Simulation summary

1. gaseous Mg(allyl), name: (allyl)magnesium: G0W0@ωB97X-D3(BJ)//ωB97X-D3(BJ) (remark: not checked against measurements) binding energy of occupied level 1 counted down from the HOMO, degenerate levels counted once 7.0 eV, binding energy of occupied level 2 counted down from the HOMO, degenerate levels counted once 7.7 eV, binding energy of occupied level 3 counted down from the HOMO, degenerate levels counted once 11.7 eV, binding energy of occupied level 4 counted down from the HOMO, degenerate levels counted once 12.0 eV, binding energy of occupied level 5 counted down from the HOMO, degenerate levels counted once 12.8 eV, binding energy of occupied level 6 counted down from the HOMO, degenerate levels counted once 13.3 eV
2. gaseous Te(OiPr)2, name: diisopropoxotellurium: G0W0@ωB97X-D3(BJ)//ωB97X-D3(BJ) binding energy of occupied level 1 counted down from the HOMO, degenerate levels counted once 8.0 eV